r2SCAN+rVV10 with HSE06 band edges gives $\mathrm{Cr_{Cu}}$ in orthorhombic TlCuThSe$_3$ (space group Cmcm) a ZPL position for electron capture by a center of charge +1 of 1.54 eV, a relaxation energy E$_{rel}$ (electron capture, initial charge +1) of 0.36 eV, a ⟨ħω⟩ (e⁻ capture, initial q = +1) of 16 meV, a lower-bound Huang-Rhys factor for capture of an electron by the defect with charge +1 of 22.6, a classical activation energy for non-radiative electron capture by a centre of charge +1 of 0.95 eV and an emission maximum assuming radiative electron capture by a center of charge +1 of 1.17 eV.

r2SCAN with HSE06 band edges gives $\mathrm{O_{i}}$ in rock-salt CaO (at the defect's most favorable μ limit) a defect formation energy at the valence band maximum (q = +1) of 2.03 eV, a defect formation energy at the valence band maximum (q = 0) of 2.53 eV, a defect formation energy at the valence band maximum (q = -1) of 6.32 eV and a defect formation energy at the valence band maximum (q = -2) of 9.44 eV.

DFT (r2SCAN) gives trigonal Mg$_3$Nb$_6$O$_{11}$ (01$\bar{1}$1) (space group P$\bar{3}$m1) (outermost layer a half layer of Mg, subsurface Nb$_4$O$_5$) a work function φ of 3.18 eV.

DFT (r2SCAN) predicts that tetragonal ZrGa (001) (space group I4$_1$/amd) (outermost layer Zr, subsurface Ga) has a work function φ of 3.15 eV.

hybrid DFT (HSE06) predicts that the (111) surface of Mg2(BO3)F (space group Pnma) (ending in half a plane of Mg2B2O6 over F, from the bulk band edges) has a VBM depth below vacuum of 7.70 eV.

r2SCAN with HSE06 band edges gives $\mathrm{V_{P}}$ in orthorhombic NdPS (space group Pnma) (at the defect's most favorable μ limit) a defect formation energy at the valence band maximum (q = +3) of 1.60 eV, a defect formation energy at the valence band maximum (q = +2) of 1.07 eV, a defect formation energy at the valence band maximum (q = +1) of 1.19 eV, a defect formation energy at the valence band maximum (q = 0) of 1.32 eV and a defect formation energy at the valence band maximum (q = -1) of 1.71 eV.

r2SCAN with HSE06 band edges predicts that interstitial Ar in 4H-SiC (space group P63mc) has a (2+/1+) CTL above the VBM of 1.43 eV, a (2+/1+) CTL below the CBM of 1.72 eV, a (1+/0) CTL above the VBM of 1.88 eV and a (1+/0) CTL below the CBM of 1.26 eV.

r2SCAN+rVV10 with HSE06 band edges predicts that $\mathrm{P_{S}}$ in trigonal RhSF (space group P3m1) (at the defect's most favorable μ limit) has a defect formation energy E^f for a mid-gap Fermi level of 4.32 eV.